First-principles data

According to DFT (r2SCAN), the point defect Co_Ta in ferroelectric LiTaO3 has a Bader charge of the Co atom (defect charge +4) of 1.75 e, a Bader charge of the Co atom (defect charge +1) of 1.84 e, a Bader charge of the Co atom (defect charge 0) of 1.80 e, a Bader charge of the Co atom (defect charge -1) of 1.73 e and a Bader charge of the Co atom (defect charge -3) of 1.43 e.
According to r2SCAN+rVV10, a top Co atom (originally bonded to 5 F) carrying 2 Cl (the surface has 2 F fewer) on CoF2(110) (1.25 nm² cell) (remark: a structure isn't fully relaxed) has a Bader charge of the Co atom of 1.42 e, a total Bader charge of the ligands of -1.23 e, an outward displacement of the Co atom of 0.10 Å, a length of the Co atom's shortest bond to the surface of 2.02 Å and a number of the Co atom's remaining bonds to the surface of 4.
According to DFT (r2SCAN), the point defect Co_La in hexagonal La2O3 has a Bader charge of the Co atom (defect charge -3) of 0.27 e.
According to DFT (r2SCAN), the point defect Co_i in ordered inverse spinel Zn2SnO4 (No. 91) (remark: the guest may have taken a host atom's site) has a Bader charge of the Co atom (defect charge +4) of 1.66 e, a Bader charge of the Co atom (defect charge +3) of 1.48 e and a Bader charge of the Co atom (defect charge +2) of 1.35 e.